O vacancy near the interface of orthorhombic Hf₀.₅Zr₀.₅O₂(100) on amorphous Al₂O₃, 0.1 Å into the orthorhombic Hf0.5Zr0.5O2 from interface 2, total charge +1, reaction: H in the O vacancy → the vacancy + H on a nearby anion by HISS + transition-state theory with a kT/h prefactor (remark: one path at one site in one model; the reactants have a lower arrangement; not checked against measurements) -> log10 of the forward rate constant (s⁻¹) from the ZPE-corrected barrier at 125 °C -28.4, log10 of the forward rate constant (s⁻¹) from the ZPE-corrected barrier at 400 °C -11.3
a regular Al-O bond near the interface of amorphous Al2O3 on monolayer WSe2, 1.8 Å into the amorphous Al2O3 from interface 1, total charge 0, reaction: among the atoms of Al-O + H2, a step that breaks Al-O and H-H and forms Al-H, Al-O and O-H by HSE06+D3(BJ) + transition-state theory with a kT/h prefactor (remark: one path at one site in one model; a more direct path may be much lower; an end point may not be fully relaxed; not checked against measurements) -> log10 of the forward rate constant (s⁻¹) from the ZPE-corrected barrier at 125 °C -3.9, log10 of the forward rate constant (s⁻¹) from the ZPE-corrected barrier at 400 °C 3.2
Ge dangling-bond defect of the Ge_2O≡Ge type near the interface of GeO₂ on Ge(001), 0.9 Å into the Ge from interface 1, total charge 0, reaction: among the atoms of Ge-Cl + H2O, a step that breaks Ge-Cl and O-H and forms Ge-O, Ge-Cl, Ge-O and O-H by RPBE + transition-state theory with a kT/h prefactor (remark: one path at one site in one model; a more direct path may be much lower; may include a change elsewhere in the stack; more than one step, with one saddle converged; not checked against measurements) -> log10 of the forward rate constant (s⁻¹) from the ZPE-corrected barrier at 125 °C 5.6, log10 of the forward rate constant (s⁻¹) from the ZPE-corrected barrier at 400 °C 8.8, zero-point-corrected log10 of the reverse reaction rate in s⁻¹ at 125 °C 2.5, zero-point-corrected log10 of the reverse reaction rate in s⁻¹ at 400 °C 7.0
a Si dangling bond (backed by two Si and one O) near the interface of HfSiO4 on Si(001), 0.6 Å into the Si from interface 2, the lower (001) face of Si against HfSiO4, total charge 0, reaction: Si-H → H in one of that atom's back bonds by HISS + transition-state theory with a kT/h prefactor (remark: one path at one site in one model; the same calculation in HSE06 missed its lab check) -> log10 of the forward rate constant (s⁻¹) from the ZPE-corrected barrier at 125 °C -15.6, log10 of the forward rate constant (s⁻¹) from the ZPE-corrected barrier at 400 °C -3.7, zero-point-corrected log10 of the reverse reaction rate in s⁻¹ at 125 °C 11.0, zero-point-corrected log10 of the reverse reaction rate in s⁻¹ at 400 °C 12.0
dangling bond on an As atom bonded to two Ga and one As, near the interface of Al₂O₃ deposited on the As-terminated GaAs(001) surface, 1.2 Å into the GaAs from interface 1, the upper As-terminated (001) face of GaAs against Al2O3, total charge -1, reaction: As-H + H in a bond of the channel → bare As + H2 by HSE06 + transition-state theory with a kT/h prefactor (remark: one path at one site in one model; the bonds that change differ from those named; more than one step, with one saddle converged; not checked against measurements) -> log10 of the forward rate constant (s⁻¹) from the ZPE-corrected barrier at 125 °C -3.9, log10 of the forward rate constant (s⁻¹) from the ZPE-corrected barrier at 400 °C 3.2, zero-point-corrected log10 of the reverse reaction rate in s⁻¹ at 125 °C -2.5, zero-point-corrected log10 of the reverse reaction rate in s⁻¹ at 400 °C 4.0
SiO2 on Si0.75Ge0.25(110) strained to Si, Si dangling bond (backed by three Si, a centre of the Pb family) near the interface, 0.9 Å into the Si0.75Ge0.25 from interface 1, total charge 0, reaction: Si-H + HF → Si-F + H2 by RPBE + transition-state theory with a kT/h prefactor (remark: one path at one site in one model; not checked against measurements) -> log10 of the forward rate constant (s⁻¹) from the ZPE-corrected barrier at 125 °C -5.3, log10 of the forward rate constant (s⁻¹) from the ZPE-corrected barrier at 400 °C 2.4, zero-point-corrected log10 of the reverse reaction rate in s⁻¹ at 125 °C -12.9, zero-point-corrected log10 of the reverse reaction rate in s⁻¹ at 400 °C -2.1
an O vacancy near the interface of amorphous La2O3 on amorphous SiO2, 1.2 Å into the amorphous SiO2 from interface 1, total charge 0, reaction: Si-Si + HF → Si-F + H-Si by RPBE + transition-state theory with a kT/h prefactor (remark: one path at one site in one model; may include a change elsewhere in the stack; not checked against measurements) -> log10 of the forward rate constant (s⁻¹) from the ZPE-corrected barrier at 125 °C -3.4, log10 of the forward rate constant (s⁻¹) from the ZPE-corrected barrier at 400 °C 3.5
SiO₂ on a Si(001) substrate (model #3), Si dangling bond (backed by three Si, a centre of the Pb family) near the interface, 0.9 Å into the Si from interface 1, total charge 0, reaction: Si-H + HCl → Si-Cl + H2 by r2SCAN + transition-state theory with a kT/h prefactor (remark: one path at one site in one model; not checked against measurements) -> log10 of the forward rate constant (s⁻¹) from the ZPE-corrected barrier at 125 °C 2.8, log10 of the forward rate constant (s⁻¹) from the ZPE-corrected barrier at 400 °C 7.1, zero-point-corrected log10 of the reverse reaction rate in s⁻¹ at 125 °C -8.0, zero-point-corrected log10 of the reverse reaction rate in s⁻¹ at 400 °C 0.8